DFT results

crystal; symmetry; functional; DOS within ~0.4 eV of EF [states/eV per atom]
orthorhombic Pd5P; No. 67; vdW-DF3-opt1; 0.900